Computed values

Within r²SCAN, a (001) slab of tetragonal MgY4Te5 [I4/m] (9.1 Å slab) is found to have a vacuum work function of 2.77 eV. A slab cut parallel to the (110) plane of TaPt (~9 Å thick ({11-22} of the parent hexagonal lattice), outermost Pt replaced by Ni) was studied in SOGGA, where its vacuum work function equals 4.33 eV. A (100) slab of monoclinic V3Mo8 [C2/m] (4.7 Å slab) was studied in GGA-PBEsol, where its vacuum work function equals 4.29 eV. Within r²SCAN, a (100) slab of tetragonal YOs2Si2 [I4/mmm] (8.2 Å slab) is found to have a vacuum work function of 4.56 eV. A (110) slab of tetragonal MgZrZn2 [P4/mmm] (8.7 Å slab) was studied in r²SCAN, where its vacuum work function equals 3.85 eV. Within GGA-PBEsol, a slab cut parallel to the (100) plane of LaIrSn3 (film thickness ~10 Å, plane indexed on the ordered lattice, Cd replacing the outermost Sn atoms) is found to have a vacuum work function of 3.79 eV. Within HSE06, a (100) slab of tetragonal Ta3Al2 [P4/mbm] (10.4 Å slab) is found to have a vacuum work function of 4.27 eV. A (010) slab of monoclinic Ir2Sn3 [C2/c] (6.0 Å slab) was studied in HSE06, where its vacuum work function equals 4.48 eV. Ge substituting for Sb (site 2 of 4) in a sheet of Sb4Se3Te3 (1 in 8) was studied in LDA (remark: doubtful), where its vacuum work function equals 5.42 eV. Within r²SCAN, a (101) slab of tetragonal WPtAu [P4/nmm] (8.1 Å slab) is found to have a vacuum work function of 5.08 eV. A slab cut parallel to the (100) plane of BaAg2GaGe (film thickness ~9 Å, plane indexed on the ordered lattice, Zn replacing the outermost Ag atoms) was studied in GGA-PBEsol, where its vacuum work function equals 3.49 eV. Within r²SCAN, a (010) slab of monoclinic Au3Sn2Bi [P21/m] (8.4 Å slab) is found to have a vacuum work function of 4.30 eV. A (100) slab of tetragonal Sc5In2Al [I4/mmm] (8.9 Å slab) was studied in LDA, where its vacuum work function equals 3.10 eV. A (001) slab of orthorhombic Ir2Si [Pnma] (3.8 Å slab) was studied in r²SCAN, where its vacuum work function equals 4.84 eV. A (11-20) slab of trigonal PdAuSnSb [P3m1] (6.3 Å slab) was studied in HSE06, where its vacuum work function equals 4.50 eV. A slab cut parallel to the (010) plane of diiron carbide (approx. thickness 10 Å, Ni instead of the outermost Fe) was studied in r²SCAN (remark: doubtful), where its vacuum work function equals 5.12 eV.